Simulation summary

[LDA] (100) orthorhombic Ag3Sn surface, 9.5 Å film: work function = 4.8 eV
[PBE] (100) Ta5Nb surface (space group P2/m), 5.7 Å film: work function = 3.7 eV
[PBEsol] (001) MnS2 surface (space group Pa-3), 8.2 Å film (remark: doubtful): work function = 4.7 eV
[PBEsol] WMoSi4 (space group P4/mmm), (110) surface, 6.8 Å film: work function = 4.3 eV
[r2SCAN] (11-20) Ti4CN3 surface (space group R-3m), 7.5 Å film: work function = 3.2 eV
[r2SCAN] B2 TiRu (space group Pm-3m), (110) surface, 8.7 Å film: work function = 4.7 eV
[PBEsol] L12 AuAg3 (space group Pm-3m), (111) surface, 4.7 Å film: work function = 4.9 eV
[optB88-vdW] (11-20) AuNiSb2 surface (space group P-3m1), 6.3 Å film: work function = 4.7 eV